DFT results

| compound | space group | system | method | remark | surface energy [J/m²] |
|---|---|---|---|---|---|
| orthorhombic Pb3ZnSTe3 | Amm2 | (110) slab, 10.3-Å-thick slab | GGA-PBEsol | - | 0.39 |
| cubic MgLaCuZn | F-43m | (110) slab, 7.3-Å-thick slab | r²SCAN | - | 0.98 |
| tetragonal NbV4Pt5 | P4/mmm | (101) slab, 10.7-Å-thick slab | MACE-MPA-0 (machine-learned potential) | - | 2.32 |
| BaNi2SnSb | P4/nmm | (100) surface, 4.5 Å film | r2SCAN+rVV10 | - | 0.88 |
| monoclinic Mg2TaN3 | C2/c | (110) slab, 9.9-Å-thick slab | r²SCAN | - | 1.61 |
| monoclinic Mg4CuGa | C2/c | (001) slab, 7.2-Å-thick slab | DFT-LDA | doubtful: it includes the strain energy of another functional's geometry | 1.15 |
| Co3Zn2Ge2 | R-3m | (0001) surface, 12.9 Å film | r²SCAN | - | 1.44 |
| CdHg3Se2Te2 | R3m | (11-20) surface, 11.2 Å film | MACE-MPA-0 (machine-learned potential) | - | 0.11 |
| tetragonal Sc2FePt | P4/mmm | (110) slab, 11.2-Å-thick slab | GGA-PBEsol | - | 1.90 |
| ScZrRh2 | Fm-3m | (110) surface, 4.6 Å film | PET-OMat-S (machine-learned potential) | - | 1.35 |
| rhombohedral RhPdO2 | R-3m | (10-10) slab, 4.4-Å-thick slab | r²SCAN | - | 1.45 |
| CoAlGe | P4/nmm | (100) surface, 11.7 Å film | SOGGA | doubtful: it includes the strain energy of another functional's geometry | 1.72 |